β-Si3N4(0001) slab covered with 6.0 Cl/nm² and 6.0 NH/nm², etch step (*N)2(*NH)SiCl + HF(g) + H2O(g) → (*N)2(*NH)SiF + HCl(g) + H2O(g) (HF replacing Cl, with H2O as the proton's relay), 1.50 nm² cell by transition-state theory on r2SCAN+rVV10 (remark: this method missed its lab check on barriers) → log10 of the rate constant in s⁻¹ for reaction from the adsorbed state at 25 °C -11.9, log10 of the rate constant in s⁻¹ for reaction from the adsorbed state at 250 °C -2.2, log10 of the rate constant in s⁻¹ for reaction from the adsorbed state at 600 °C 2.9
CH2OH adsorbed on Mo(321) precovered with 9.0 CO per nm², 1.11 nm² cell by rev-vdW-DF2 (remark: the layer rearranges into a higher form than its reference, and a lower one may exist; the layer has a lower arrangement that the search missed; the search may have missed a lower arrangement of the layer) → nearest surface Mo distance from adsorbate C 2.34 Å, nearest surface Mo distance from adsorbate O 2.18 Å, largest C-H bond length inside the adsorbate 1.12 Å, intramolecular C–O bond length of the adsorbed species 1.46 Å, intramolecular O–H bond length of the adsorbed species 0.99 Å
Rh in place of one N atom in the top plane of the TiN(100) surface, Rh relaxes off the site by rev-vdW-DF2 → signed vertical distance of Rh above the clean slab's top atoms 1.11 Å, Rh offset from the lattice site 1.11 Å, shortest Rh–Ti distance 2.54 Å, QTAIM charge of Rh -1.15 e, maximum host-atom displacement Δr_max 0.12 Å
(10-10) facet of LaCl3, ligand transfer Cl* + H(Me2amd) → Me2amd* + HCl (Me2amd = N,N'-dimethylacetamidinate), which hands Me2amd to a top La atom (originally bonded to 8 Cl), 1.96 nm² cell by ωB97M-V//r2SCAN+rVV10 (remark: r2SCAN+rVV10 missed its lab check on barriers; a lower path may exist) → activation energy Ea, referenced to the adsorbed state 2.10 eV, transition-state energy relative to the separated reactants 0.54 eV, barrier for the reverse step, starting from the adsorbed products 0.12 eV, Ea,overall (largest rise from any state to a later one, incl. desorption) 2.10 eV
ferroelectric orthorhombic HfO2, complex of Y at the Hf position and an O vacancy defect (Y_{Hf}–Vac_{O}), charge +2, spin 1/2, on the O site with 3 Hf at a mean 2.10 Å, about C1 symmetry, nucleus: O with 3 Hf at 2.05 to 2.33 Å and 1 O at 2.30 Å, 2.3 Å from the atom with the most spin by DFT-HSE06 (remark: the electron may be partly the host's own) → ¹⁷O isotropic hyperfine coupling constant -46.1 MHz, axial component of the ¹⁷O hyperfine tensor, (A∥ − A_iso)/2 -59.0 MHz, ¹⁷O NQCC -5.85 MHz, EFG asymmetry parameter η 0.35, site spin magnetisation (Voronoi-cell integration) 0.362 electrons, atomic s spin population ρs (PAW sphere) 0.008 electrons
Pca2_1 Hf0.5Zr0.5O2 (100) slab in vacuum (6 cation layers), polar axis c, Hf and Zr in alternate planes, 1×2 cell, bare, doped with 2 Nd for Hf and 1 O vacancy per 51 Å² cell, dopants in the middle layers by PBEsol on r2SCAN+rVV10 geometries (remark: not checked against measurements; the doped film is only metastable) → ΔE_sol for host + hexagonal Nd2O3 → Nd-doped host + monoclinic HfO2 0.601 eV per Nd
P_S defect in freestanding single-layer 2H-WS2 at −2% biaxial strain by r2SCAN+rVV10 (remark: depends on the cell's size; a carrier spreads over the cell; not checked against measurements) → formation energy when neutral (from black P and α-S) 2.21 eV
interstitial H in amorphous In-Ga-Zn oxide (In:Ga:Zn = 3:2:1), 174-atom sample no. 2 by HSE06 + transition-state theory with r2SCAN prefactors (remark: a learned potential made the glass; the activation energy is too high, to judge by measurements) → lg(D / cm² s⁻¹) at 100 °C, Fermi level at EC, with trapping at charge -1 -15.2